Computed values

HSE06 (partly with r²SCAN force constants) + T-matrix and Boltzmann transport predicts that Au on the Si site (Au_Si) in zinc-blende GeSi (ordered approximant, net defect charge -1 e, 1×10²⁶ defects/m³, e-ph scattering omitted) (remark: the same calculation in r2SCAN missed its lab check on dopants that give free carriers; rough, as its electronic state depends on the k-points; the real, disordered material conducts heat much less well; the force constants are rough) has a mean phonon-defect scattering rate at 0.5 THz (force-constant perturbation only) of 0.13 ns⁻¹, a mean phonon-defect scattering rate at 1 THz (force-constant perturbation only) of 3.0 ns⁻¹, a mean phonon-defect scattering rate at 1.5 THz (force-constant perturbation only) of 38 ns⁻¹, a mean phonon-defect scattering rate at 2 THz (force-constant perturbation only) of 200 ns⁻¹, a mean phonon-defect scattering rate at 3 THz (force-constant perturbation only) of 110 ns⁻¹ and a mean phonon-defect scattering rate at 4 THz (force-constant perturbation only) of 78 ns⁻¹.
r²SCAN on r²SCAN+rVV10 geometries gives an O atom (in O2; bonded to O, and to 2 Hf of the surface; O-O 1.40 Å, O-surface Hf 2.19 to 2.30 Å) of reacted O3 (split into O2 (on Hf) and O (on Hf and O)) on clean monoclinic HfO2(001) surface (surface coverage 0.95 nm⁻²) (remark: the surface is metastable, as it has a lower form; other products may be lower; less sure, as electrons probably drifted into a level that the hole pulls down) a Bader charge of O with the core hole (hole charge included) of -0.31 e and a number of electrons gained by the adsorbate on core-hole formation from Bader analysis, which overestimates the charge transfer of 0.56.
DFT-LDA predicts that polar orthorhombic (Pca21) ZrO2 with La on 12.5% of the cation sites and compensating vacancies on 3.12% of the O sites (stress-free, one quasi-random Zr28La4O62 cell) (remark: the polar phase is strongly distorted) has a mean static dielectric constant at fixed strain of 35.7, a clamped static relative permittivity along a (long axis) of 24.5, a b-axis static k value at fixed strain of 32.5 and a κ along the polar axis c (static, fixed strain) of 50.1.
r²SCAN predicts that (O2)_i in amorphous In–Ga–Zn–O (In:Ga:Zn = 10:1:1) (next to a cavity, relaxed structure at charge 0: triplet O2 bound to In through one O at 2.64 Å, second O not metal-bound, E_F at CBM, vs. O2(g)) (remark: a learned potential made the glass; not checked against measurements, and a related check on crystals missed; without dispersion; one site in one model) has an energy of formation for charge state 0 of 1.03 eV and an energy of formation for charge state -1 of 0.75 eV.
binary-encounter-Bethe (BEB) theory on Hartree-Fock orbitals with an ωB97M-V threshold gives gaseous IrCp(CO)(SMe2) (name: carbonyl(cyclopentadienyl)(dimethyl sulfide)iridium) (remark: not checked against measurements; Hartree-Fock's electronic state may differ from DFT's) a peak electron-impact TICS of 29.0 Å² and an electron energy E_max at peak ionization cross section of 74 eV.
r²SCAN with half a core hole gives an O atom (neighbours Ga at 1.87 Å (which has 4 O), Ga at 1.88 Å (4 O), In at 2.13 Å (4 O)) in InGaZnO4 quenched into the amorphous state at 270 K ps⁻¹ (quenched sample no. 1, free of defects, convolved with a 1 eV broadening function, energies calibrated on the observed peak of ZnO) (remark: not checked against measurements; a learned potential made the glass) an O K-edge peak absorption cross section (single peak) of 1.57 Mb.
rev-vdW-DF2 gives the reaction Rh(Me-amd)* → Rh(CH3NC(CH3)NCH2)* + H* on Rh(111) (Me-amd: N,N'-dimethylacetamidinate) a C–H distance in the transition state, breaking bond of 1.44 angstrom, a TS imaginary mode frequency with a frozen slab (absolute value) of 789 cm^-1, a transition-state net Bader charge of the adsorbate of -0.24 e and a ZPE difference between transition state and initial state of -0.17 eV.
HSE06 ΔSCF predicts that an O atom (bonded to 2 Si at 1.61 to 1.64 Å with an angle of 161°; 3.1 Å from the defect's centre; 0.7 Å into the amorphous SiO2 from the interface) at a Si dangling bond (backed by three Si, a centre of the Pb family) (charge 0; spin moment 1 μB; 0.8 Å into the Si from the interface) in a stack of N-incorporated SiO2 on Si(110) (remark: atoms' shifts narrowly missed their lab check; one small model of the interface; the mean of any spin-split line) has an O 1s BE shift vs. the same atom without the defect of 0.00 eV.